PBE0-D3(BJ)//ωB97X-D3(BJ) predicts that the gas-phase dissociative ionization e⁻ + AlHMeCl → AlMeCl + H⁺ + 2 e⁻ (remark: not checked against measurements) has a thermochemical threshold energy at 0 K of 17.00 eV.

CCSD(T)//ωB97X-D3(BJ) predicts that the gas-phase reaction e + GeF(OH) → OH⁺ + GeF + 2e (remark: not checked against measurements) has a thermochemical threshold energy at 0 K of 17.58 eV.

ωB97M-V//ωB97X-D3(BJ) predicts that the gas-phase dissociative electron attachment e⁻ + AlCpH2 → AlH2⁻ + Cp (remark: not checked against measurements) has a thermochemical threshold energy at 0 K of 2.39 eV.

ωB97M-V//ωB97X-D3(BJ) predicts that the gas-phase ion-pair formation e⁻ + InMe(AsH3) → In(AsH3)⁺ + CH3⁻ + e⁻ (remark: not checked against measurements) has a thermochemical threshold energy at 0 K of 7.51 eV.

ωB97M-V//ωB97X-D3(BJ) predicts that the gas-phase EI fragmentation pathway HfO(OH) + e⁻ → Hf(OH) + O⁺ + 2e⁻ (remark: not checked against measurements) has a thermochemical threshold energy at 0 K of 20.95 eV.

r²SCAN-D4//ωB97X-D3(BJ) gives electron-impact cracking of ReO₃(NH₂) gas to ReO₃⁺ + NH₂ + 2e⁻ (remark: not checked against measurements) a thermochemical threshold energy at 0 K of 14.50 eV.

PBE0-D3(BJ)//ωB97X-D3(BJ) gives dissociative electron attachment to gas-phase ZrBr₃ yielding Br⁻ and ZrBr₂ (remark: not checked against measurements) a thermochemical threshold energy at 0 K of 1.28 eV.

CCSD(T)//ωB97X-D3(BJ) predicts that the gas-phase reaction e + BH₃(AsH₃) → AsH₃⁺ + BH₃ + 2e (remark: not checked against measurements) has a thermochemical threshold energy at 0 K of 10.30 eV.

PBE0-D3(BJ)//ωB97X-D3(BJ) gives the gas-phase electron-impact dissociative ionization AsH + e⁻ → As⁺ + H + 2e⁻ (remark: not checked against measurements; an atom's spin-orbit lowering may be too small) a thermochemical threshold energy at 0 K of 12.56 eV.

r²SCAN-D4//ωB97X-D3(BJ) predicts that the gas-phase dissociative ionization e⁻ + AlH3(C2H4) → AlH2(C2H4) + H⁺ + 2 e⁻ (remark: not checked against measurements) has a thermochemical threshold energy at 0 K of 16.22 eV.

r²SCAN-D4//ωB97X-D3(BJ) gives the gas-phase dissociative electron attachment e⁻ + GeMe3(NCO) → GeMe2(NCO)⁻ + CH3 (remark: not checked against measurements) a thermochemical threshold energy at 0 K of 1.17 eV.

ωB97M-V//ωB97X-D3(BJ) gives the gas-phase dissociative electron attachment e⁻ + MoCl4(NEtMe) → MoCl3(NEtMe)⁻ + Cl (remark: not checked against measurements; far from the other functionals) a thermochemical threshold energy at 0 K of -0.03 eV.

ωB97M-V//ωB97X-D3(BJ) gives the gas-phase dissociative ionization e⁻ + GaMe3(OMe2) → GaMe2(OMe2) + CH3⁺ + 2 e⁻ (remark: not checked against measurements) a thermochemical threshold energy at 0 K of 13.08 eV.

ωB97M-V//ωB97X-D3(BJ) predicts that the gas-phase dissociative ionization e⁻ + GaMe(hfac) → GaMe⁺ + hfac + 2 e⁻ (hfac: hexafluoroacetylacetonato) (remark: not checked against measurements) has a thermochemical threshold energy at 0 K of 11.06 eV.

ωB97M-V//ωB97X-D3(BJ) gives the dissociative ionization channel e⁻ + CHF₂OCH₃ → CHF₂O⁺ + CH₃ + 2e⁻ (gas phase, rearranged cation) (parent molecule: difluoromethyl methyl ether) a thermochemical threshold energy at 0 K of 11.19 eV.

r²SCAN-D4//ωB97X-D3(BJ) predicts that the gas-phase dissociative electron attachment e⁻ + Hthd → (CH3)3CC(O)CHC(OH)C(CH2)(CH3)2⁻ (rearranged) + H (parent molecule: 2,2,6,6-tetramethyl-3,5-heptanedione (enol)) (remark: not checked against measurements) has a thermochemical threshold energy at 0 K of 1.44 eV.

PBE0-D3(BJ)//ωB97X-D3(BJ) predicts that the gas-phase dissociative electron attachment e⁻ + GaCl2(OMe) → GaCl(OMe) + Cl⁻ (remark: not checked against measurements) has a thermochemical threshold energy at 0 K of 0.61 eV.

r²SCAN-D4//ωB97X-D3(BJ) predicts that electron-impact cracking of TaCl₄(OSiH₃) gas to TaCl₃(OSiH₃)⁺ + Cl + 2e⁻ (remark: not checked against measurements) has a thermochemical threshold energy at 0 K of 10.39 eV.

r²SCAN-D4//ωB97X-D3(BJ) predicts that the gas-phase ion-pair formation e⁻ + LiMe → Li⁺ + CH3⁻ + e⁻ (remark: not checked against measurements) has a thermochemical threshold energy at 0 K of 7.29 eV.

PBE0-D3(BJ)//ωB97X-D3(BJ) predicts that ion-pair production in the gas phase (e + ZrOI → ZrI⁺ + O⁻ + e) (remark: not checked against measurements) has a thermochemical threshold energy at 0 K of 12.77 eV.

r²SCAN-D4//ωB97X-D3(BJ) gives ion-pair production in the gas phase (e + RuBr₂(CO)₄ → CO⁺ + RuBr₂(CO)₃⁻ + e) (remark: not checked against measurements) a thermochemical threshold energy at 0 K of 12.15 eV.

r²SCAN-D4//ωB97X-D3(BJ) predicts that the gas-phase dissociative electron attachment e⁻ + Ta(iPr)Cl4 → Ta(iPr)Cl3⁻ + Cl (remark: not checked against measurements) has a thermochemical threshold energy at 0 K of 2.68 eV.

B2GP-PLYP-D3(BJ)//ωB97X-D3(BJ) gives ion-pair production in the gas phase (e + SiF₂(OH)₂ → SiF(OH)₂⁺ + F⁻ + e) (remark: not checked against measurements) a thermochemical threshold energy at 0 K of 11.03 eV.

r²SCAN-D4//ωB97X-D3(BJ) gives the gas-phase ion-pair formation e⁻ + AlMe3(NCMe) → AlMe3⁻ + MeCN⁺ + e⁻ (NCMe: acetonitrile) (remark: not checked against measurements) a thermochemical threshold energy at 0 K of 12.39 eV.